According to LAK + Landauer transport, Zn at the Σ11 (113)[1-10] STGB of Ir (fcc) (sitting substitutionally on Ir positions, solute excess counted as 2.72 solute atoms per nm²) (remark: the same calculation in r2SCAN missed its lab check on pure metals' clean boundaries; may not be converged) has a specific resistance added to the clean boundary's of 0.194 fΩ m², a specific resistance of 0.492 fΩ m², a mean electron reflection probability of 49.7 % and a Landauer conductance per area of 1.009 ×10¹⁵ S/m².
At the HSE06 on r2SCAN geometries level, an O atom (bonded to 3 In and 1 Zn; 3.29 Å from the defect) at an O vacancy (charge 0; the missing O was bonded to 2 In and 2 Zn; nearest metals In at 1.8 Å, Zn at 2.0 Å, Zn at 2.1 Å, In at 2.4 Å and Zn at 3.2 Å) in amorphous In-Ga-Zn oxide (In:Ga:Zn = 3:1:1) (remark: such values missed their lab check; a learned potential made the glass) shows a quadrupole coupling C_Q of ¹⁷O of -2.40 MHz.
At the HSE06 hybrid DFT level, P on O's site in Si2ON2 (Cmc21) (remark: a charge may not be stable; the carriers may be the host's own; the host's gap may be too narrow; not checked against measurements) shows a transition level above valence band (+3/+2) of 0.53 eV and a transition level below conduction band (+3/+2) of 6.06 eV.
At the rev-vdW-DF2 level, MoCp(CO) adsorbed on Mo(321) shows a shortest bond from adsorbate Mo to surface Mo of 2.66 Å, a shortest bond from adsorbate C to surface Mo of 2.18 Å, a shortest bond from adsorbate O to surface Mo of 2.16 Å, a longest Mo-C bond length within the adsorbate of 2.38 Å, a longest C-C bond length within the adsorbate of 1.43 Å and a C-O bond length within the adsorbate of 1.42 Å.
At the transition-state theory on ωB97M-V//PBE0-D3(BJ) level, the gas-phase reaction ZnH(SiH3) → Zn + SiH4 (remark: not checked against measurements; spin-contaminated) shows a log10 of the high-pressure rate constant in s⁻¹ (200 °C) of -16.5, a log10 of the high-pressure rate constant in s⁻¹ (300 °C) of -11.2 and a log10 of the high-pressure rate constant in s⁻¹ (400 °C) of -7.5.
At the r2SCAN+rVV10 level, the reaction HfCp(NMe2)3 → C11H22HfN3* + H* (by C-H scission; HfCp(NMe2)3 = (cyclopentadienyl)tris(dimethylamido)hafnium) at a full inhibitor layer of acetylacetone (enol) (bound by Hacac → C5H7O2* + ½ H2; 2.5 per nm²), less one molecule per cell, on Ru(0001) (clean surface) (surface cell area 1.57 nm²) shows a Bader charge of the reacting Ru atom at the transition state of 0.05 e, a Bader charge of the reacting C atom at the transition state of 0.35 e and a Bader charge of the reacting H atom at the transition state of -0.14 e.
At the B3LYP-D4/C-PCM level, the second transition state in the aqueous cleavage of the Si-N bond of Si(NHSiH3)3-NH2 (a cluster model of silicon nitride) by OH⁻ with N(CH3)4⁺ (3 further explicit waters, etchant at 1 mol/L, its parts already together, associative path; at this point: H transfer) shows a Si-N distance (bond to the leaving group) of 1.924 Å and a magnitude of the imaginary frequency of 721 cm-1.
According to scalar-relativistic LDA, a free pair of neutral carbon and zinc atoms (lowest potential curve found, separated-atom asymptote set to zero) (remark: not checked against measurements) has an interaction energy (0.125 Å apart) of 8698.0 eV, an interaction energy (0.15 Å apart) of 6287.8 eV, an interaction energy (0.2 Å apart) of 3561.3 eV, an interaction energy (0.25 Å apart) of 2197.3 eV, an interaction energy (0.3 Å apart) of 1456.4 eV and an interaction energy (0.35 Å apart) of 1018.0 eV.
At the harmonic transition-state theory on r2SCAN+rVV10//rev-vdW-DF2 level, Al(C₂H₅)₂* → Al(C₂H₅)* + C₂H₅* on Al/Rh-terminated RhAl(110) (remark: the same calculation in rev-vdW-DF2 missed its lab check on barriers) shows a log10 of the forward rate constant in s⁻¹ (200 °C) of 10.9, a log10 of the forward rate constant in s⁻¹ (300 °C) of 11.2, a log10 of the forward rate constant in s⁻¹ (400 °C) of 11.5 and a log10 of the backward rate constant in s⁻¹ (300 °C, per site at unit coverages) of 9.1.
At the HSE06 on r2SCAN geometries level, a Zn atom (bonded to 4 O; 3.39 Å from the defect) at an O vacancy (charge 0; the missing O was bonded to 2 Ga and 1 Zn; nearest metals Ga at 1.3 Å, Zn at 1.9 Å, Ga at 2.5 Å, Ga at 3.1 Å and Zn at 3.4 Å) in amorphous form of InGaZnO₄ (remark: such values missed their lab check; a learned potential made the glass) shows a quadrupole coupling C_Q of ⁶⁷Zn of -18.2 MHz.
At the harmonic transition-state theory on optB88-vdW//rev-vdW-DF2 level, the reaction Hf(NH2)Cl3* + H* → Hf(NH2)Cl2* + HCl* on Hf/N-terminated HfN(100) (remark: the same calculation in rev-vdW-DF2 missed its lab check on barriers; the program warned about an electronic state; freeing the products takes more than this barrier; a much lower path may exist; probably too high; only an estimate, as no saddle converged; a reactant or product has no intact minimum) shows a log10 of the forward rate constant in s⁻¹ (200 °C, per site at unit coverages) of -19.1, a log10 of the forward rate constant in s⁻¹ (300 °C, per site at unit coverages) of -13.1 and a log10 of the forward rate constant in s⁻¹ (400 °C, per site at unit coverages) of -9.0.
At the PBE0-D4//rev-vdW-DF2 level, solid Ga(C2H7N)H3 (C2H7N has SMILES CNC) (molecular crystal, space group C2/c, 4 formula units per primitive cell) (remark: the same calculation in rev-vdW-DF2 missed its lab check on differences between like compounds) shows a static sublimation energy (no vibrations) of 78.6 kJ/mol, a sublimation enthalpy at 298 K of 74.0 kJ/mol and a D4 dispersion part of the static sublimation energy of 50.7 kJ/mol.
According to ωB97X-D3(BJ), gaseous SiMeF⁻ (doublet, anion of: fluoro(methyl)silicon) has a Si-C distance of 1.951 Å, a Si-F distance of 1.705 Å and a C-Si-F angle of 96 degrees.
According to rev-vdW-DF2, the reaction SiH3SiH2* → SiH3* + SiH2* on Sc/Si-terminated ScSi(010) (axes c < a < b) (remark: not checked against measurements; the program warned about an electronic state) has a reaction energy (each species adsorbed separately) of -0.04 eV.
According to CCSD(T)//ωB97X-D3(BJ), electron-impact ion-pair formation from gas-phase CF₃CHFCHF₂ giving CHF₂CFCF₃⁺ and H⁻ (parent molecule: 1,1,1,2,3,3-hexafluoropropane) (remark: not checked against measurements) has a thermochemical threshold energy at 0 K of 13.38 eV.
According to LC-ωPBE-D3(BJ)/SMD//B3LYP-D4, the reaction of OH⁻(aq) with the low-k SiOCH model cluster Si(OSiH₃)₃-CH₃ that cleaves the Si–C bond (3 additional explicit H₂O, etchant at 1 mol L⁻¹, associative reaction path) (remark: this method missed its lab check) has a Gibbs energy of the reactant complex relative to the separated reactants (25 °C) of 40.1 kJ/mol, a Gibbs energy of the first transition state relative to the separated reactants (Si-O forms, 25 °C) of 69.3 kJ/mol, a Gibbs energy of the intermediate relative to the separated reactants (adduct, 25 °C) of 30.2 kJ/mol, a Gibbs energy of the second transition state relative to the separated reactants (Si-C breaks and H transfer, 25 °C) of 149.8 kJ/mol and a Gibbs energy of the product complex relative to the separated reactants (25 °C) of -98.8 kJ/mol.
At the PBEsol (partly with r2SCAN force constants) + T-matrix and Boltzmann transport level, Y replacing C in 4H-SiC (P6₃mc) (Y_C(k) center in the 4H lattice, off-site geometry, q = +2, 1 unpaired electron, ignoring phonon scattering by electrons and holes, average over x, y and z) (remark: the same calculation in r2SCAN missed its lab check on dopants that give free carriers; the defect's scattering is probably a little low; leaves out scattering by the defect's spin or reorientation; rough, as it's largely extrapolated to long waves; from a small supercell, whose images affect the defect strongly) shows a lattice thermal conductivity at 300 K (1e21 defects/cm³) of 35.0 W/(m K).
At the r2SCAN+rVV10 level, W_4 on F-terminated TiN(111), F filling every site of the next N layer (most stable 3D or vertical isomer) (remark: a lower structure may have been missed; an idealized termination) shows a shortest W-W distance within the cluster of 2.29 Å, a shortest distance to a surface F atom of 2.25 Å, a net Bader charge on the cluster of 0.93 e, a net Hirshfeld spin moment on the cluster of 1.0 μB and an adhesion energy against the free cluster frozen in this shape (positive if bound) of 1.64 eV.
According to DD-r2SCAN, an interstitial H atom in α-Ge (minimum-energy configuration at every charge state) has an isotropic principal value of the elastic dipole (positive if it expands the crystal) (charge -1, Fermi level at the valence band top) of 2.1 eV.
At the transition-state theory on ωB97M-V//r2SCAN+rVV10 level, the reaction Mo(cht)(CO)3 → Mo(cht)(CO)2* + CO (Mo(cht)(CO)3 = tricarbonyl(cycloheptatriene)molybdenum) on amorphous Al₂O₃ with 7.2 OH/nm² (in-plane cell area 1.11 nm², pressure of the gas 10 Pa) (remark: r2SCAN+rVV10 missed its lab check on sticking probabilities; one patch of a glass that a learned potential made; the slab has a lower form) shows a Arrhenius activation energy of the reaction from the adsorbed state (250 °C) of 1.33 eV, a log10 of the rate constant of the reaction from the adsorbed state in s⁻¹ (250 °C) of 0.0, a log10 of the reverse rate constant in s⁻¹ (250 °C) of 4.4 and a log10 of the reaction probability per collision (250 °C) of -8.8.
At the r2SCAN on HSE06 geometries level, a pair made of Al replacing Ti and a vacancy on the O sublattice in anatase TiO₂ (I4₁/amd) (charge +2, spin 1/2, about C1 symmetry, nucleus: O with 3 Ti at 1.93 to 2.00 Å, 2.71 Å from the atom with the most spin) (remark: the defect's images may have set the spin's place) shows a quadrupole coupling eQVzz/h of ¹⁷O of -0.98 MHz and a net spin on the atom (in its Voronoi cell) of 0.047 electrons.
According to HSE06 hybrid DFT, an interstitial Au atom in tetragonal ordered Ge₀.₂₅Si₀.₇₅ (P-4m2) (chemically ordered alloy) has a distance from the Au atom to its nearest neighbour, Si (charge +1) of 2.42 Å, a distance from the Au atom to its nearest neighbour, Si (charge 0) of 2.45 Å and a distance from the Au atom to its nearest neighbour, Si (charge -1) of 2.30 Å.
At the scalar-relativistic r2SCAN level, a free pair of neutral aluminum and lanthanum atoms (lowest-energy state found, ratio of the interatomic potential to the unscreened nuclear repulsion) (remark: not checked against measurements; r2SCAN's free La atom has a configuration that isn't the lowest in CCSD(T)) shows a screening function (0.9 Å apart) of 0.0162, a screening function (1 Å apart) of 0.0125, a screening function (1.1 Å apart) of 0.00984, a screening function (1.2 Å apart) of 0.00764, a screening function (1.3 Å apart) of 0.00574 and a screening function (1.4 Å apart) of 0.00417.
At the RPBE level, off-center Cl on the Nb site in tetragonal Al₃Nb (I4/mmm) (TiAl3 prototype, Pearson symbol tI8) (remark: not checked against measurements) shows a formation energy relative to that of Cl's most stable site (extreme Al-rich limit, where a native defect costs no energy) of 0.00 eV, a formation energy relative to that of Cl's most stable site (extreme Nb-rich limit, where a native defect costs no energy) of 0.99 eV and a formation energy relative to that of Cl's most stable site (chemical potentials midway between their two extremes) of 0.00 eV.